## MgCrP4O12 (space group C2/c)
r2SCAN+U results
elastic stiffness C44: 66.2 GPa
elastic stiffness C55: 40.1 GPa
elastic stiffness C66: 37.8 GPa
elastic stiffness C15: 6.3 GPa
elastic stiffness C25: -6.8 GPa
elastic stiffness C35: -8.8 GPa

## Ba4SrS5 (space group Immm)
r2SCAN+rVV10 results
elastic stiffness C11: 82.5 GPa
elastic stiffness C12: 17.1 GPa
elastic stiffness C13: 43.1 GPa
elastic stiffness C22: 108 GPa
elastic stiffness C23: 17.4 GPa
elastic stiffness C33: 83.6 GPa